Calculated properties

At the PBEsol level, AgMoZr₆ (space group #12) (remark: doubtful: it relaxed to a cell whose proportions differ from the given one's by over 8%) shows a lowest optical phonon at the zone centre (negative if imaginary) of 101.5 cm⁻¹.